Task: estimate the r2SCAN result for Sc3Se2S (Immm).
Answer: distance from Se to its farthest first-shell neighbor 2.840 Å

Q: What does r2SCAN give for BaSeBr (Immm)?
A: The distance from Se to its farthest first-shell neighbor is 2.403 Å.